First-principles data

## ordered MoS₁.₇₅Se₀.₂₅ in P3m1, #156
PBE+D3(BJ) results
unit-cell parameter a: 3.164 Å
unit-cell parameter c: 24.33 Å

## Pb3C2Ge in P3m1, (11-20) surface, 5.9 Å film
PBEsol results
E_vac − E_CBM: 3.83 eV

## Al₂GaIn₂N₅ in R3m, #160, carbon atom occupying a nitrogen lattice site (C_N) (next to 3 Ga and 1 In), 1 out of 15
MACE-MPA-0 (machine-learned potential) results
substitutional energy: 2.14 eV

## ScNbC2 in R-3m, (10-10) surface, 5.5 Å film
PBEsol results
vacuum work function: 3.90 eV

## β-silicon nitride, (0001) surface plane, 4.4 Å thick
HSE06@PBE results
calculated VBM–CBM gap: 2.68 eV
observed: bulk Si3N4 (amorphous): band gap 5.0 eV (298 K)

## TiO₂ (titanium dioxide), slab model of the (110) surface, thickness ≈ 8 Å, Se substituted for the outermost O
PBEsol results
density of electronic states g(E) within roughly 0.2 eV on either side of the Fermi level: 0.655 states/eV per atom
near-E_F spin polarization: 39.01 %
largest local magnetic moment (spin contribution): 0.221 Bohr magnetons

## AsGa₇P₆ in Cm, #8, germanium atom occupying a gallium lattice site (Ge_Ga) (site 2 of 4), 1 out of 14
PBE results
unit-cell parameter a: 6.798 Å
unit-cell parameter b: 27.51 Å
unit-cell parameter c: 3.942 Å
average bond length at the dopant site (4 nearest neighbors): 2.437 Å
change in average atomic volume: 1.139 %

## Ag₂NiSn in Pmn2₁, #31
PBEsol results
volume: 16.1 Å³ per atom

## CInV₂ in P6₃/mmc, #194, +1.5% biaxial strain in the (0001) plane, indexed on the ordered cell
PBEsol results
unit-cell parameter a: 3.029 Å
unit-cell parameter c: 13.32 Å

## pilsenite (Bi₄Te₃), neutral tellurium vacancy defect (v_Te) (3-fold site), 28-atom cell, Te-rich growth conditions
MACE-MPA-0+D3(BJ) (machine-learned potential) results
formation enthalpy: 1.59 eV

## wulfenite (lead molybdate) in I4₁/a, #88, (001) surface plane, 9.0 Å thick
PBE results
E_vac − E_CBM: 4.50 eV

## CeTe (cerium monotelluride), slab model of the (001) surface, thickness ≈ 12 Å, S substituted for the outermost Te
PBEsol results
mean nearest-neighbour distance: 2.924 Å
distance between the outermost atomic planes: 9.229 Å
nearest-neighbour separation between a substitutional atom and the host film: 2.828 Å

## 3R-copper indium oxide
HSE06 results
calculated VBM–CBM gap: 1.52 eV

## SeTe in P4/mmm, #123
PW91 results
density of electronic states g(E) within roughly 0.2 eV on either side of the Fermi level: 0.607 states/eV per atom

## NbW2CN2 in P-6m2, under -2.4% of biaxial strain in the (0001) plane (on the ordered crystal's own axes)
LDA results
density of electronic states g(E) within roughly 0.4 eV on either side of the Fermi level: 0.268 states/eV per atom

## ordered W₀.₅Mo₀.₅Te₂ in Pmn2₁, #31
PBE+D3(BJ) results
ΔH_f: -0.16 eV atom⁻¹

## Rh (rhodium metal), slab model of the (111) surface, thickness ≈ 11 Å
PBEsol results
unit-cell parameter a: 2.680 Å
mean nearest-neighbour distance: 2.644 Å
distance between the outermost atomic planes: 8.623 Å

## AlGa₂Li₃O₆ in C2/m, #12
PBEsol results
G_VRH: 131.6 GPa
E_Hill: 318.5 GPa
highest Γ-point phonon frequency of the simulation cell: 714.6 cm^-1
energy of mixing ΔE_mix (reference states: LiGaO₂ and LiAlO₂, both in space group P4/mmm): 3.360 meV atom⁻¹

## Co₂Sc₂SiSn in Fmm2, #42
PBE results
volume: 16.3 Å³ per atom

## CeHfN2, (110) film, about 7 Å thick ({100} on the underlying cubic axes)
LDA results
remark: doubtful
density of electronic states g(E) within roughly 0.2 eV on either side of the Fermi level: 0.747 states/eV per atom

## GaSb (gallium antimonide) in I4̄m2, #119, (100) surface plane, 16.6 Å thick
r2SCAN results
density of electronic states g(E) within roughly 0.2 eV on either side of the Fermi level: 0.401 states/eV per atom

## CoFeNi₂ in Pmmm, #47, (110) surface plane, 8.0 Å thick
PBEsol results
vacuum work function: 5.23 eV

## B27 iron monoboride
LDA results
magnetic moment per atom: 0.61 Bohr magnetons per atom
observed: saturation moment per atom 0.56 μB (FeB type, bulk magnetic measurements)

## α-Ga2O3 in R-3c, (0001) surface, 9.0 Å film
rSCAN results
ionization potential (IP): 7.41 eV